First-principles data

Pb2Hf7O16 (space group R-3) by SevenNet-0 (machine-learned potential) → lowest ω_opt(Γ) (< 0 if imaginary) 51.62 cm⁻¹
Fe1 Mn1 Ni4 Pd2 (space group Pmm2) by PET-OMat-S (machine-learned potential) → lowest ω_opt(Γ) (< 0 if imaginary) 120.3 cm⁻¹